Cs2PbCl2At2 (I4/mmm) (at 6 GPa) was studied in HSE06, where its volume equals 36.4 Å³ per atom.
Within r²SCAN, monoclinic Cd$_4$Zn$_2$Se$_3$STe$_2$ (#5) (remark: without LO-TO splitting) is found to have a top optical phonon of 261 cm⁻¹.
monoclinic PbSi$_3$C$_3$Sn (#6) (under biaxial strain of +2% in the (001) plane) was studied in r²SCAN, where its volume equals 16.4 Å³ per atom.
orthorhombic CaYC$_4$ (#65) (+3% strain applied along the [001] axis) was studied in optB88-vdW, where its density of states within about 0.2 eV of the Fermi level equals 0.157 states/eV per atom, its energy relative to the unstrained cell equals 6.002 meV/atom and its uniaxial stress, positive in tension equals 4.081 GPa.